BaMgAu$_4$Ga$_2$ (R$\bar{3}$m, No. 166) was studied in r2SCAN, where its wavelength of the dip in reflectivity equals 530 nm and its reflectance at the dip minimum equals 61 %.